Calculations on Cu3Pt in Pm-3m (+2.4% (001) biaxial strain) with r2SCAN yield a density of 12.66 g/cm³, a ⟨dNN⟩ of 2.592 Å, a minimum first-shell coordination distance d_min of Pt of 2.592 Å, a maximum distance from Pt to its first-shell neighbors of 2.667 Å and an εzz (z normal to the (001) plane) of -3.495 %.